First-principles data

- O vacancy near the SiO₂/4H-SiC interface on the polar basal-plane faces, 2.5 Å into the amorphous SiO2 from interface 2, the C face, (000-1), of 4H-SiC against SiO2, at a site bonded to 2 Si: HSE06 hybrid DFT (remark: one site in one model; one charge is only metastable; this method missed its lab check; includes rebonding) vertical level above valence band of 4H-SiC (charge +1 to 0) 1.93 eV, relaxation energy after the vertical transition (charge +1 to 0) 2.00 eV, mass-weighted displacement ΔQ between the charge states (+1/0) 5.1 amu^½ Å
- cubic O₃Y₂, complex formed by a substitutional Al impurity at the Y site and an interstitial H atom, charge +1, C1 symmetry, local vibrational mode: the 4th highest of 6: r2SCAN meta-GGA (remark: the structure may be metastable in r2SCAN; may lie within the host's longitudinal optical band) share of the mode's kinetic energy (on a nearby O) 0.17, share of the mode's kinetic energy (on the defect's Al) 0.15, share of the mode's kinetic energy (on an O 1.83 Å from the defect's Al) 0.14, share of the mode's kinetic energy (on an O 1.82 Å from the defect's Al) 0.07, share of the mode's kinetic energy (on an O 1.85 Å from the defect's Al, the higher in share of 2 such) 0.06, share of the mode's kinetic energy (on an O 1.85 Å from the defect's Al, the lower in share of 2 such) 0.02
- aqueous cleavage of the Si-O bond of C6H18O3Si3 (SMILES C[Si]1(C)O[Si](C)(C)[O:2][Si:1](C)(C)O1, between its mapped atoms) by water, 3 further explicit waters, in pure water, direct path with no adduct: LC-ωPBE-D3(BJ)/SMD//B3LYP-D4 (remark: this method missed its lab check; the change with temperature is unreliable) log10 of the Eyring rate per bond in s⁻¹ (80 °C, in pure water) -9.6, log10 of the Eyring rate per bond in s⁻¹ (160 °C, in pure water) -7.3
- SrSnO₃ (perovskite), (001) film at +2% biaxial strain, space group Pnma, pseudocubic axes a ≤ b: r2SCAN+rVV10 (remark: this method missed its lab check; r2SCAN+rVV10 missed a lab check of how strain shifts anatase's soft mode) soft-mode frequency along a 139 cm-1, soft-mode frequency along b 139 cm-1, soft-mode frequency along c 138 cm-1, soft-mode share of the ionic permittivity along a 0.22, soft-mode share of the ionic permittivity along b 0.22, soft-mode share of the ionic permittivity along c 0.39
- aqueous cleavage of the Si-O bond of C6H18O3Si3 (SMILES C[Si]1(C)O[Si](C)(C)[O:2][Si:1](C)(C)O1, between its mapped atoms) by OH⁻, 3 further explicit waters, etchant at 1 mol/L, associative path: r2SCAN-D4/SMD//B3LYP-D4 (remark: this method missed its lab check; the change with temperature is unreliable) log10 of the Eyring rate per bond in s⁻¹ (80 °C, 1 mol/L of etchant) 1.2
- monoclinic As₂Se₃ (C2/m), substitutional Cl impurity at the Se site, on the 4i site with 3 As neighbours at a mean 2.62 Å: HSE06 hybrid DFT (remark: this method missed its lab check) transition level above valence band (+1/-1) 0.82 eV, transition level below conduction band (+1/-1) 0.20 eV
- bare monoclinic HfO2(-111), ordered monolayer of the sulfonic acid C8H18O3S (R-SO3H → RSO3* + H*, R = octyl, H* on a surface anion), 2.29 molecules per nm², 1 per cell: rev-vdW-DF2 (remark: this kind of calculation missed its lab check) monolayer thickness (from the uncoated surface's top atom to the molecules', not counting H) 6.0 Å
- layered hexagonal Al₀.₈₃Sc₀.₁₇N doped with 16.7 cat% In, held flat, stress-free, one quasi-random Al32Sc8In8N48 cell: DFT-LDA (remark: not checked against measurements) lattice constant a 3.409 Å, lattice constant c 4.332 Å